Sc2Mg3Si3O12 in Pnma was studied in DD-r²SCANH, where its DD-r²SCANH E_g(min. direct) − E_g(fundamental) equals 0.00 eV.
WP2O7 in P21/c was studied in r2SCAN, where its highest magnetic moment on any atom equals 0.91 μB, its magnetisation μ_0M equals 0.17 T and its energy advantage of parallel spin alignment over the best alternative arrangement equals 0.0 meV per magnetic atom.